Simulation summary

Crystal  Space group  Case  Functional  Remark  Result
film of cubic RbI(100) on rhombohedral Bi$_2$Te$_3$(0001)  -  -  r2SCAN+rVV10 with HSE06 band edges  -  E$_v$(film) - E$_v$(substrate) -0.87 eV; E$_c$(film) - E$_c$(substrate) 3.66 eV
ordered Ba$_{0.5}$Sr$_{0.5}$Zn  #26  -  r²SCAN  -  total density of states (TDOS) at E$_F$ 0.40 per eV per atom; unrenormalised electronic heat capacity coefficient 1.86 mJ/(mol K²)
YMgAu$_2$Al$_2$  #164  197Au Mössbauer spectrum  r²SCAN  -  quadrupole splitting (QS) at the Au site 2.02 mm/s; V$_{zz}$ at the Au nucleus 19.0 ×10²¹ V/m²; EFG asymmetry (Au) 0.00
CoIrGe  #62  -  r²SCAN  -  V$_{zz}$ at the Ir nucleus 7.57 ×10²¹ V/m²; EFG asymmetry (Ir) 0.09
K2SeBr6  P4/mnc  Br vacancy, site 8h at 0.21 0.3 0  HSE  -  charge-state transition level (+/0) referenced to the VBM 1.28 eV; charge-state transition level (+/0) under the CBM 1.20 eV; charge-state transition level (0/-) referenced to the VBM 1.67 eV; charge-state transition level (0/-) under the CBM 0.81 eV
Pd$_6$Pt$_2$Sn  #12  -  r²SCAN  -  V$_{zz}$ at the Pt nucleus -4.39 ×10²¹ V/m²; EFG asymmetry (Pt) 0.17
CdIn$_2$GeN$_4$  #121  -  r²SCAN  -  electron-polaron mass m$_{pol}$ 0.081 m₀
HfSiO4  I41/amd  C migration by the vacancy mechanism, zircon-type, on O's site, paired with a vacancy of O, charge -2  r²SCAN  only the highest hops were relaxed with spin polarisation  migration energy along at least the [0 1 0] direction 3.79 eV
Zr$_2$CoIr  #38  -  r²SCAN  -  mean spins by Hirshfeld partitioning (Co) 0.98 μB
Al4Sb3As  P-43m  As on Al's site  DD-RSH-CAM  -  charge-state transition level (2+/+) referenced to the VBM 0.31 eV; charge-state transition level (+/0) referenced to the VBM 0.71 eV
zinc blende gallium(III) arsenide  -  Ta atom occupying a Ga lattice site (Ta$_{Ga}$)  HSE  -  charge-state transition level (2+/+) referenced to the VBM 0.14 eV; charge-state transition level (2+/+) under the CBM 1.21 eV; charge-state transition level (+/0) referenced to the VBM 0.56 eV; charge-state transition level (+/0) under the CBM 0.79 eV
CsH$_5$P$_2$O$_6$  #15  holes  HSE06 + SOC  The holes are so heavy that they may hop rather than move in bands, which the calculation assumes  thermoelectric power at 900 K and a carrier density of 1e+18 cm⁻³ 837 μV/K; thermoelectric power at 900 K and a carrier density of 1e+19 cm⁻³ 638 μV/K; thermoelectric power at 900 K and a carrier density of 1e+20 cm⁻³ 440 μV/K; thermoelectric power at 900 K and a carrier density of 1e+21 cm⁻³ 240 μV/K
TiV$_2$Ru$_3$  #123  -  r²SCAN  -  μ_Ti 0.05 μ_B
CrPt9Ga2  P4/mmm  -  r2SCAN + SOC  -  local orbital moment on Ga for spin quantisation along the c axis 0.002 μ_B; Cr orbital magnetic moment (spin quantization axis along [110]) 0.137 μ_B; Ga orbital magnetic moment (spin quantization axis along [110]) 0.002 μ_B
Sc5Co2In2Ga  P4/mbm  -  r2SCAN + SOC  -  magnetocrystalline anisotropy K -0.095 MJ/m³; magnetocrystalline anisotropy energy -0.058 meV per magnetic atom
CrB-type ThPt  -  -  r²SCAN  -  EFG asymmetry (Th) 0.03; V$_{zz}$ at the Pt nucleus 21.0 ×10²¹ V/m²; EFG asymmetry (Pt) 0.77
potassium triniobate (KNb$_3$O$_8$)  #63  K self-interstitial (K$_{i}$), growth conditions most conducive to defect formation  r2SCAN with HSE06 band edges  further charges may be stable  formation energy with the Fermi level at midgap -1.09 eV
La$_4$Co$_3$FeO$_{12}$  #2  -  r2SCAN+U  -  magnetization M 0.00 μB per atom
Cu$_2$ZnSiSe$_2$S$_2$  #5  -  r²SCAN  -  one-dimensional r.m.s. amplitude of vibration of copper atoms at 0 K 0.052 angstrom; one-dimensional r.m.s. amplitude of vibration of zinc atoms at 0 K 0.049 angstrom; one-dimensional r.m.s. amplitude of vibration of silicon atoms at 0 K 0.048 angstrom; one-dimensional r.m.s. amplitude of vibration of selenium atoms at 0 K 0.041 angstrom; one-dimensional r.m.s. amplitude of vibration of sulfur atoms at 0 K 0.049 angstrom
Sr$_2$IrZn$_2$  #12  193Ir Mössbauer spectrum  r²SCAN  -  quadrupole splitting (QS) at the Ir site -1.73 mm/s; V$_{zz}$ at the Ir nucleus -10.5 ×10²¹ V/m²; EFG asymmetry (Ir) 0.66
Cu(O$_2$)F  #20  -  r2SCAN+rVV10  -  visible transmittance T$_{vis}$ at a film thickness of 10 nm 46 %
ZrFeSi  #129  -  r2SCAN + SOC  -  magnetocrystalline anisotropy K -0.73 MJ/m³; magnetocrystalline anisotropy energy -0.21 meV per magnetic atom
Y3Ir2Ge4  C2/m  193Ir Mössbauer spectrum  r²SCAN  -  quadrupole splitting (QS) at the Ir site 2.17 mm/s; V$_{zz}$ at the Ir nucleus 13.4 ×10²¹ V/m²; EFG asymmetry (Ir) 0.55
BaSr4Au2O8  I4/mmm  Ba on Au's site  r2SCAN with HSE06 band edges  further charges may be stable  emission bandwidth at room temperature for electron capture by a center of charge 0 0.51 eV
EuHg$_3$  #194  -  r²SCAN  -  magnitude of the Hg quadrupole coupling constant 86.7 MHz; highest NQR transition frequency for Hg 43.4 MHz
Ca$_3$Co$_2$Ga$_9$  #71  -  r²SCAN  -  V$_{zz}$ at the Co nucleus 2.97 ×10²¹ V/m²; EFG asymmetry (Co) 0.13; magnitude of the Co quadrupole coupling constant 30.1 MHz; highest NQR transition frequency for Co 6.45 MHz
YSc$_5$N$_6$  #12  S atom occupying a N lattice site (S$_{N}$), Wyckoff 4i, x = 0.26, y = 0, z = 0.74, growth conditions giving the defect its lowest formation energy  r2SCAN with HSE06 band edges  further charges may be stable  ΔE$_f$(q = +1) with the Fermi energy at the VBM 0.40 eV
Na$_2$Ag$_3$OsO$_6$  #12  189Os Mössbauer spectrum  r²SCAN  -  electric quadrupole interaction parameter eQV_zz for osmium -20.55 mm/s; V$_{zz}$ at the Os nucleus -28.9 ×10²¹ V/m²; EFG asymmetry (Os) 0.17
Ba$_8$Bi$_4$O$_{17}$  #1  -  r²SCAN  -  electron-polaron mass m$_{pol}$ 1.8 m₀; m* (hole polaron) 2.4 m₀
Cu$_2$CdGeSe$_2$S$_2$  #42  -  HSE06 + SOC  -  intrinsic conductivity per unit relaxation time (σ/τ) at T = 600 K 3.9e-05 ×10¹⁸ per Ω m s; intrinsic conductivity per unit relaxation time (σ/τ) at T = 900 K 0.0036 ×10¹⁸ per Ω m s
AuBi3  P21/m  -  r2SCAN+rVV10  -  V$_{zz}$ at the Au nucleus 5.24 ×10²¹ V/m²; EFG asymmetry (Au) 0.52; magnitude of the Au quadrupole coupling constant 69.3 MHz; highest NQR transition frequency for Au 36.2 MHz
ordered Hf$_{0.75}$Zr$_{0.25}$O$_2$  #2  Mn atom occupying a Hf lattice site (Mn$_{Hf}$), Wyckoff 2i, x = 0.22, y = 0.21, z = 0.98, growth conditions giving the defect its lowest formation energy  r2SCAN with HSE06 band edges  further charges may be stable  formation energy with the Fermi level at midgap 0.89 eV